hydroxylated m-ZrO2(001) at a bridging OH coverage of 7.5 nm⁻², surface O atom (bonded to 2 Zr, and to Al of the adsorbate; 0.6 Å below the adsorbate-free surface's top heavy atom) beside the adsorbed product of the step O-H* + AlCl3 → O-AlCl2* + HCl, adsorbate coverage of 0.93 per nm² by r²SCAN on r²SCAN+rVV10 geometries (remark: the product may have lower forms) → ground-state QTAIM charge of O -1.45 e, Bader charge on core-ionised O, counting the hole's positive charge -0.87 e
inward diffusion of P on Mo/Si-terminated MoSi2 (110) (tetragonal), 1.9 P per nm², inward diffusion, most stable site on the surface to most stable site at 2.15–4.3 Å depth by BEEF-vdW on rescaled rev-vdW-DF2 geometries (remark: not checked against measurements; a lower route may have been missed; the saddle leads to a state with a displaced host atom) → overall activation energy (no ZPE) 7.08 eV
a-InZnO (In:Zn = 1:2), O atom (bonded to 2 In and 2 Zn; to 2 In and 1 Zn without the defect; 3.38 Å from the defect) at interstitial H (charge -1; as a hydroxyl; nearest metals Zn at 2.5 Å, Zn at 2.6 Å, Zn at 2.7 Å, Zn at 2.8 Å and Zn at 2.9 Å) by r2SCAN meta-GGA (remark: not checked against measurements; a learned potential made the glass; it may ionize in a larger cell; metals trap two of the electrons, and in HSE06 such forms are almost never as stable as charge +1; includes a lasting rearrangement of the glass; without the cell's charged background, about 0.2 eV higher per unit of positive charge; with the core hole its sign may differ) → O 1s BE shift (initial state only) vs. mean O BE of the defect-free film 0.69 eV, ΔEB(O 1s, initial state) with respect to the same site in the defect-free cell 0.78 eV
wurtzite GaN in P63mc, Mg on Ga's site next to a vacancy of N, net spin 1 μB at charge +1 and 0 μB at charge 0 by r²SCAN + one-dimensional multiphonon theory with HSE06 coupling (remark: one charge is never the lowest (negative U); other routes probably dominate; such values missed their lab check badly, and real capture can be far faster) → σn (direct multiphonon, 300 K, q = +1) 9e-18 cm²
amorphous In-Zn oxide (In:Zn = 1:1), O atom (of a hydroxyl; neighbours In at 2.19 Å (which has 5 O), In at 2.27 Å (6 O), In at 2.29 Å (6 O); H at 0.987 Å; 0.99 Å from the defect) at interstitial H (charge +1; as a hydroxyl; nearest metals In at 2.6 Å, In at 2.7 Å, In at 2.8 Å, Zn at 3.0 Å and In at 3.1 Å), 1 eV broadening, energy scale calibrated to ZnO's measured peak by LAK with a full core hole on r²SCAN geometries (remark: not checked against measurements; a learned potential made the glass) → peak absorption cross section at the oxygen K edge (1st peak out of 3) 0.64 Mb, O K-edge XAS peak cross-section (peak 2 of 3) 1.08 Mb, peak absorption cross section σ_peak at the oxygen K edge (3rd peak out of 3) 1.14 Mb
splitting of an adsorbed H2 molecule into 2 H adatoms on H-precovered Ru(10-15), initial H coverage 14.8 nm⁻², in-plane cell area 1.35 nm² by harmonic transition-state theory on RPBE//rev-vdW-DF2 (remark: the layer has a lower arrangement that the search missed) → log10 γ (reaction probability per gas-phase collision with the surface, no blocking by the layer, 300 °C) -1.8
bixbyite indium sesquioxide in Ia-3, #206, complex of substitutional Zn on the In site and substitutional N on the O site, charge +1, spin 1/2, on the In site with 6 O at a mean 2.19 Å, about C1 symmetry, nucleus: O with 1 Zn at 2.02 Å and 3 In at 2.13 to 2.24 Å, 3.16 Å from the atom with the most spin by HSE06 hybrid DFT → a_iso(¹⁷O) -9.56 MHz, anisotropic part b of the ¹⁷O hyperfine interaction (A∥ = a_iso + 2b) -3.63 MHz, ¹⁷O quadrupole coupling constant -2.12 MHz, ηQ 0.53, spin density integrated over the atom's Voronoi cell 0.020 electrons, s-orbital spin population in the atom's PAW sphere 0.001 electrons
amorphous InGaZnO4 with 6.9 OH per nm², C atom (in C12H33HfN4; bonded to 2 H, N and C; one of 4 alike) of reacted Hf(NEtMe)4 (turned into C12H33HfN4 (with H from the slab, on Ga and O)), coverage 0.43 per nm² by HSE06 ΔSCF on r²SCAN+rVV10 geometries (remark: its lab check passed, but had no case like this; one small patch, and a learned potential made the glass; the surface is metastable, as it has a lower form; other products may be lower) → binding energy Eb of the carbon 1s level with respect to the vacuum level of the surface without adsorbates (calibrated to one measured line) 290.36 eV